- As<sub>2</sub>Ga<sub>3</sub>Sb [P31m], (10-10)-oriented surface, 12.3 Å thick film: HISS electron affinity 3.73 eV